We ran DFT (r2SCAN) on ScPt6Sn [P4/mmm, no. 123] and found that its shear modulus μ is 78.7 GPa, its elastic modulus is 211 GPa, its Poisson's ratio ν is 0.34, its mass per unit volume is 17.3 g/cm³, its modulus of hydrostatic compression is 219 GPa and its universal anisotropy factor AU is 0.25.

When Ca3Cu6Al2 [Im-3m, no. 229] is calculated with DFT (r2SCAN), the mean Bader charge on calcium atoms is 1.30 e, the mean Bader charge on copper atoms is -0.86 e and the mean Bader charge on aluminum atoms is 0.70 e.

When Sc3RhIn3Ge2 [P-62m, no. 189] is calculated with DFT (r2SCAN), the per-atom electron population of the occupied In(5p) states is 2.2, the occupied In 5p band centre relative to EF is -3.91 eV, the per-atom electron population of the occupied Ge(4s) states is 1.3, the occupied Ge 4s band centre relative to EF is -9.34 eV, the per-atom electron population of the occupied Ge(4p) states is 3.2 and the occupied Ge 4p band centre relative to EF is -3.39 eV.

We ran DFT (r2SCAN) on Ba2Pd3Ga [Cmcm, no. 63] and found that its mean imaginary dielectric constant ε₂ due to interband transitions at wavelengths of 800 to 2500 nm is 20.

We ran DFT (r2SCAN) on Y2HfIr4Si3 [P-4m2, no. 115] (remark: metallic, and in good metals electrons carry most of the heat) and found that its ratio of bulk to shear moduli (K/G) is 2.73, its vl is 4.87 km/s, its shear sound velocity is 2.42 km/s, its average speed of sound is 2.71 km/s, its TD is 310 K and its lower limit of lattice thermal conductivity is 0.80 W m⁻¹ K⁻¹.

We ran DFT (r2SCAN) on Hf3Pd4Sb4 [I-42m, no. 121] and found that its r2SCAN gap without SOC is 0.67 eV.

We ran DFT (r2SCAN) on Mn6FePt [P4/mmm, no. 123] and found that its magnetic moment per atom is 1.2 μB per atom.

When Ti5NbRu4 [P4/mmm] is calculated with DFT (r2SCAN), the nearest-neighbour bond length d(Ti–Ru) is 2.64 Å and the nearest-neighbour bond length d(Ti–Nb) is 2.85 Å.